Simulation summary

| Compound | Space group | System | Theory | Mean density of states in a window of roughly ±0.2 eV centred on EF [states/eV per atom] |
|---|---|---|---|---|
| MgRuGa | I4mm | (110) surface, 11.2 Å film | LDA | 0.649 |